## ordered PbS0.5Se0.5 (R-3m)
DFT (PBE) results
E_f: -0.6 eV/atom

## Mo2S7SeTi2 (P3m1)
PBE+D3(BJ) results
E_f: -1.1 eV/atom